Computed values

Q: What does PET-OMAD-S (machine-learned potential) give for MoPt2-type VNi2 (-2% uniaxial deformation along [100])?
A: The E(ε) − E(0) is 3.412 meV atom⁻¹ and the applied uniaxial stress (σ > 0 for tension) is -5.247 GPa.

Q: What does PET-MAD-S 1.6 (machine-learned potential) give for HfO2 (P42/nmc) (-2.4% biaxial strain in the (100) plane)?
A: The E(ε) − E(0) is 13.08 meV atom⁻¹ and the average in-plane stress (tensile positive) is -8.332 GPa.

Task: estimate the vdW-DF-cx result for orthorhombic Mo1 W1 (#65) (+2% biaxial strain parallel to (100)) (remark: doubtful: it includes the strain energy of another functional's geometry).
Answer: E(ε) − E(0) 20.45 meV atom⁻¹

Q: What does SevenNet-0 (machine-learned potential) give for orthorhombic As1 Ga1 La2 Ni2 (#44) (+1% biaxial strain parallel to (001))?
A: The E(ε) − E(0) is 0.841 meV atom⁻¹ and the average in-plane stress (tensile positive) is 0.639 GPa.

Task: estimate the PET-MAD-S 1.6 (machine-learned potential) result for Ba2PbGeF12 (C2/m) (-4.5% uniaxial strain along [010]).
Answer: E(ε) − E(0) 5.699 meV atom⁻¹ and applied uniaxial stress (σ > 0 for tension) -2.487 GPa

Q: What does Vashishta (force field) give for 4H-SiC (#186) ((0001)-plane biaxial strain: +1.5%, cell clamped out of plane)?
A: The E(ε) − E(0) is 7.537 meV atom⁻¹ and the average in-plane stress (tensile positive) is 7.341 GPa.

Q: What does PET-OMat-S+D3(BJ) (machine-learned potential) give for fluorite CaF2 ((001)-plane biaxial strain: +2%, cell clamped out of plane)?
A: The E(ε) − E(0) is 6.662 meV atom⁻¹ and the average in-plane stress (tensile positive) is 3.729 GPa.

Q: What does SevenNet-0+D3(BJ) (machine-learned potential) give for a sheet of CdCl2 (+3% uniaxial strain in its plane, at right angles to a shortest lattice vector)?
A: The E(ε) − E(0) is 2.878 meV atom⁻¹ and the in-plane uniaxial stress (+ tensile, − compressive) is 0.700 N/m.